Calculated properties

* orthorhombic MgSiN2 (space group Pna21), Hf substituting for Mg, 1 in 8: PBEsol net spin moment of the cell 1.926 μB, largest spin moment on one atom 0.508 μB
* Zn2Ge2Sb3P (space group C2): r²SCAN bulk modulus 59 GPa
* rhombohedral Cd₄Ge₄As₇P (space group R3m): PBEsol formation energy 0.0 eV per atom
* monoclinic Pt₂Se₃Te (space group P2/m): rVV10 volume 23 Å³ per atom
* In2GaP2As (space group P-3m1): PBEsol lattice constant a 3.804 Å, lattice constant c 9.451 Å
* hexagonal intermetallic Ti₃Co₂Au₃ (space group P6̄2m), cadmium-on-gold substitution, 1-in-9 replacement: HSE06 substitution energy 0.6 eV
* CaIrGaAl (space group R3m), (11-20) surface, 17.1 Å film: vdW-DF-cx density of states within about 0.2 eV of the Fermi level 0.535 states/eV per atom
* trigonal ZrHf₂S₃Se₃ (space group P31m), 2D form, 3-layer: HSE06+D3 (remark: doubtful) electron affinity 5.1 eV
* rhombohedral gold bismuth antimonide AuBi₂Sb (space group R3̄m), (101̄0) facet, 5.0 Å thick layer: HISS theoretical band gap 0.0 eV
* tetragonal titanium niobium nitride Ti₄NbN₄ (space group I4/m), neutral vacant niobium site, vs. pure elements, 36 atoms/cell: PET-OMat-S (machine-learned potential) formation energy 1.6 eV
* BaRhSbO6 (space group P312), Pd substituting for Rh, 1 in 6: PET-OMat-S (machine-learned potential) substitution energy 1.1 eV
* tetragonal intermetallic MoCo₂Al (space group P4/mmm), neutral vacant molybdenum site, vs. pure elements, 32 atoms/cell: PBEsol formation energy 3.4 eV
* tetragonal lanthanum palladium zinc germanide La₂Pd₃ZnGe₄ (space group P4̄m2), neutral zinc interstitial, supercell of 30 atoms: HSE06 density of states within about 0.4 eV of the Fermi level 0.299 states/eV per atom
* monoclinic Zr₂HfS₃Se₃ (space group Cm), 2D form, 2-layer: rev-vdW-DF2 (remark: doubtful) electron affinity 5.3 eV
* Au5Sn (space group R32), Cu substituting for Au (next to 10 Au and 2 Sn), 1 in 20: r²SCAN (remark: doubtful: the k-mesh, or the interpolation on it, may be too coarse) lattice constant a 5.094 Å, lattice constant c 14.55 Å
* Nb5Ga3 (space group I4/mcm), (101) surface, 11.3 Å film: PBEsol work function 4.1 eV